DFT results

LuPt3B in P4mm, No. 99 by PBEsol => N(E) within ~0.2 eV of EF 0.197 states/eV per atom, G_Hill 56.86 GPa, Young's modulus (Voigt–Reuss–Hill average) 156.4 GPa, elastic stiffness c11 284.8 GPa, elastic stiffness c12 170.3 GPa, elastic stiffness c13 178.4 GPa